When Sb-substituted Si3Ge (P-4m2, 0.521% of Si atoms replaced, dopant density 1.9×10²⁰ cm⁻³) (chemically ordered alloy, neutral supercell dopants, site coordinated by 2 Si + 2 Ge, host r2SCAN lattice constants, mm2 site symmetry, SOC neglected) is calculated with LAK on r²SCAN geometries (remark: not checked against measurements; another form is close in energy, and other methods may prefer it), the rigid-band EF − E_CBM of the pure host at equal electron concentration is 0.202 eV and the density of states at the Fermi energy for a rigid-band model of the pristine host with equal electron density is 2.4e+21 per eV per cm³.

When AlSb (F-43m) with Te on 6.25% of the Sb sites (1.1×10²¹ cm⁻³) (periodic array of neutral dopants, at the undoped r2SCAN+rVV10 lattice, no spin-orbit coupling) is calculated with LAK on r²SCAN geometries (remark: not checked against measurements; the sampled k-points may miss some valleys), the height of the Fermi level above the conduction band bottom in the undoped crystal with the same free-electron density and a uniform neutralising background is 0.258 eV.

We ran HSE06 on r²SCAN geometries on InGaZnO4 (R3m) with Ce on 11.1% of the Zn sites (1.4×10²¹ cm⁻³) (crystal with Ga and Zn in separate layers, periodic array of neutral dopants, at the undoped r2SCAN lattice, no spin-orbit coupling) (remark: not checked against measurements; the Fermi level is uncertain) and found that its EF − EC is 1.330 eV.

When Tl-doped ZnO (P63mc, 6.25% of Zn sites substituted, 2.6×10²¹ cm⁻³) (regularly spaced neutral dopants, constrained to the pristine r2SCAN cell, no SO coupling) is calculated with LAK on r²SCAN geometries (remark: not checked against measurements), the rigid-band EF − E_CBM of the pure host at equal electron concentration is 1.737 eV and the density of states at the Fermi energy for a rigid-band model of the pristine host with equal electron density is 3.3e+21 per eV per cm³.

When Cl-doped 2H-WS2 (P63/mmc) with 2.08% of S sites substituted (7.7×10²⁰ cm⁻³) (bulk, neutral dopants in a periodic supercell, pristine r2SCAN+rVV10 lattice constants, 3m site symmetry, SOC neglected) is calculated with r²SCAN on r²SCAN+rVV10 geometries (remark: not checked against measurements; another form is close in energy, and other methods may prefer it), the rigid-band EF − E_CBM of the pure host at equal electron concentration is 0.159 eV and the density of states at the Fermi energy for a rigid-band model of the pristine host with equal electron density is 8e+21 per eV per cm³.

We ran TASK on r²SCAN geometries on MgZnO2 (Pmc2₁) containing 6.6×10²⁰ cm⁻³ Ga dopants on Zn sites (Ga occupancy of 3.12% of the Zn sites) (ordered alloy supercell, periodic charge-neutral doping, pristine r2SCAN lattice constants, SOC not included) (remark: not checked against measurements) and found that its rigid-band EF − E_CBM of the pure host at equal electron concentration is 0.687 eV and its density of states at the Fermi energy for a rigid-band model of the pristine host with equal electron density is 1.6e+21 per eV per cm³.

When Se-substituted GaSb (F-43m, 3.12% Se occupancy on the Sb site, 5.5×10²⁰ cm⁻³) (neutral dopant repeated periodically, cell clamped at the dopant-free r2SCAN+rVV10 lattice, SO coupling ignored) is calculated with LAK on r²SCAN geometries (remark: not checked against measurements), the rigid-band EF − E_CBM of the pure host at equal electron concentration is 0.464 eV and the density of states at the Fermi energy for a rigid-band model of the pristine host with equal electron density is 3.2e+21 per eV per cm³.

When Si-substituted AlP (F-43m, 3.12% Si occupancy on the Al site, 7.6×10²⁰ cm⁻³) (regularly spaced neutral dopants, constrained to the pristine r2SCAN cell, no SO coupling) is calculated with TASK on r²SCAN geometries (remark: not checked against measurements), the EF − EC is 0.341 eV.

We ran TASK on r²SCAN geometries on Sn-substituted InSb (F-43m, 6.25% Sn occupancy on the In site, 9.0×10²⁰ cm⁻³) (neutral dopant repeated periodically, cell clamped at the dopant-free r2SCAN+rVV10 lattice, SO coupling ignored) (remark: not checked against measurements; the sampled k-points may miss some valleys) and found that its EF − EC is 1.033 eV.

When Zn2SnO4 (P4122) doped with 3.1×10^21 cm^-3 Mo on Zn sites (12.5% substitution) (ordered array of neutral impurities, 6 nearest-neighbor O, pure host's r2SCAN lattice, spin-orbit coupling neglected) is calculated with TASK on r²SCAN geometries (remark: not checked against measurements; the Fermi level is uncertain), the EF − EC is 1.678 eV.

We ran TASK on r²SCAN geometries on AlP (F-43m) with Se on 3.12% of the P sites (7.6×10²⁰ cm⁻³) (periodic array of neutral dopants, at the undoped r2SCAN lattice, no spin-orbit coupling) (remark: not checked against measurements) and found that its rigid-band EF − E_CBM of the pure host at equal electron concentration is 0.370 eV and its density of states at the Fermi energy for a rigid-band model of the pristine host with equal electron density is 3.5e+21 per eV per cm³.

We ran r²SCAN on I-substituted CdTe (F-43m, 6.25% I occupancy on the Te site, 9.0×10²⁰ cm⁻³) (neutral dopant repeated periodically, cell clamped at the dopant-free r2SCAN+rVV10 lattice, SO coupling ignored) (remark: not checked against measurements; the sampled k-points may miss some valleys) and found that its EF − EC is 1.132 eV.

We ran r²SCAN on GaSb (F-43m) with Te on 1.56% of the Sb sites (2.7×10²⁰ cm⁻³) (periodic array of neutral dopants, at the undoped r2SCAN+rVV10 lattice, no spin-orbit coupling) (remark: not checked against measurements) and found that its rigid-band EF − E_CBM of the pure host at equal electron concentration is 0.424 eV and its density of states at the Fermi energy for a rigid-band model of the pristine host with equal electron density is 1.9e+21 per eV per cm³.

When MgZnO2 (Pmc21) with 6.25% of the Mg sites occupied by Hf (1.3×10²¹ cm⁻³) (ordered alloy supercell, periodic charge-neutral doping, pristine r2SCAN lattice constants, SOC not included) is calculated with HSE06 on r²SCAN geometries (remark: not checked against measurements), the EF − EC is 1.621 eV.

We ran r²SCAN on anatase TiO2 (I41/amd) doped with Sb on 1.56% of the Ti sites (4.6×10²⁰ cm⁻³) (regularly spaced neutral dopants, constrained to the pristine r2SCAN cell, no SO coupling) (remark: not checked against measurements) and found that its EF − EC is 0.207 eV.

We ran TASK on r²SCAN geometries on α-Ga2O3:Zr (R-3c) with Zr_Ga on 6.25% of Ga sites, 2.6×10²¹ cm⁻³ (regularly spaced neutral dopants, constrained to the pristine r2SCAN cell, no SO coupling) (remark: not checked against measurements; dopant states pin the Fermi level, so the carrier count is an estimate) and found that its rigid-band EF − E_CBM of the pure host at equal electron concentration is 1.563 eV and its density of states at the Fermi energy for a rigid-band model of the pristine host with equal electron density is 2.7e+21 per eV per cm³.